DFT results

| Compound | Symmetry | System | Functional | Remark | Result |
|---|---|---|---|---|---|
| monoclinic HfO2 | P2_1/c, monoclinic | defect pair of lithium at an interstitial site and a strontium-on-hafnium substitution, charge -1, atom: O with 1 Li at 1.92 Å, 3 Hf at 2.15 to 2.24 Å and 1 Sr at 2.51 Å, 1.9 Å from the defect | PBEsol ΔSCF on r2SCAN geometries | such values missed their lab check | O 1s BE shift referenced to the same crystallographic site in the pristine host -0.47 eV; ΔE_B(O 1s) relative to the perfect-crystal O site average -0.23 eV |
| bare (010)-oriented β-Ga2O3 surface | - | O atom (bonded to H and C; donating an H bond to O) of intact adsorbed HCOOH, surface concentration Γ = 0.73 nm⁻² | HSE06 ΔSCF on r2SCAN+rVV10 geometries | not checked against measurements; the surface is metastable, as it has a lower form; at best metastable, as a reacted form is lower; a bond of the surface opens | O 1s binding energy shift relative to O bonded to H and C in gas-phase HCOOH -2.98 eV |